Simulation summary

the gas-phase ligand exchange YCp3 + Al(CH3)3 → Y(CH3)Cp2 + Al(CH3)2Cp was studied in ωB97M-V//ωB97X-D3(BJ) (remark: not checked against measurements), where its heat of reaction ΔH at 298 K equals 121.5 kJ mol⁻¹, its reaction Gibbs free energy (T = 100 °C, p = 1 bar) equals 101.3 kJ mol⁻¹, its reaction Gibbs free energy (T = 200 °C, p = 1 bar) equals 96.3 kJ mol⁻¹, its reaction Gibbs free energy (T = 300 °C, p = 1 bar) equals 91.4 kJ mol⁻¹ and its reaction Gibbs free energy (T = 400 °C, p = 1 bar) equals 86.6 kJ mol⁻¹.
the gas-phase reaction MoOCl4 + Si(OCH3)(OSiH3)3 → Mo(OSi(OSiH3)3)(CH3O)Cl4 (second reactant: a molecular model of a methoxy group; surface modeled: silica) was studied in r2SCAN-D4//ωB97X-D3(BJ) (remark: not checked against measurements), where its heat of reaction ΔH at 298 K equals -40.2 kJ mol⁻¹.
Within r2SCAN-D4//ωB97X-D3(BJ), the gas-phase reaction MoOCl4 + Si(OH)3(Si(OH)3) → MoO(Si(OH)3)Cl3 + SiCl(OH)3 (second reactant: a molecular model of an oxygen vacancy, which is an Si-Si bond; surface modeled: silica) (remark: not checked against measurements; a species has a lower, rearranged form) is found to have a heat of reaction ΔH at 298 K of -72.9 kJ mol⁻¹.
the metathesis reaction CuCl + GeH4 → CuH + GeH3Cl in the gas phase was studied in r2SCAN-D4//ωB97X-D3(BJ) (remark: not checked against measurements), where its heat of reaction ΔH at 298 K equals 46.2 kJ mol⁻¹.
Within CCSD(T)//ωB97X-D3(BJ), the gas-phase ligand exchange HfI4 + TiCl4 → HfClI3 + TiCl3I (remark: not checked against measurements) is found to have a heat of reaction ΔH at 298 K of -5.9 kJ mol⁻¹.
the vapor-phase abstraction reaction of Ga(C2H5)3 with oxygen atoms producing Ga(CH3CH)(C2H5)2 and OH was studied in PBE0-D3(BJ)//ωB97X-D3(BJ), where its heat of reaction ΔH at 298 K equals -45.0 kJ mol⁻¹.
Within ωB97M-V//ωB97X-D3(BJ), the metathesis reaction NbHCl4 + BH3 → NbH2Cl3 + BH2Cl in the gas phase (remark: not checked against measurements) is found to have a heat of reaction ΔH at 298 K of 23.8 kJ mol⁻¹, a reaction Gibbs free energy (T = 100 °C, p = 1 bar) of 12.7 kJ mol⁻¹, a reaction Gibbs free energy (T = 200 °C, p = 1 bar) of 9.9 kJ mol⁻¹, a reaction Gibbs free energy (T = 300 °C, p = 1 bar) of 7.2 kJ mol⁻¹ and a reaction Gibbs free energy (T = 400 °C, p = 1 bar) of 4.5 kJ mol⁻¹.
the gas-phase reaction SiHClF2 + HF → SiHF3 + HCl was studied in PBE0-D3(BJ)//ωB97X-D3(BJ), where its heat of reaction ΔH at 298 K equals -50.1 kJ mol⁻¹.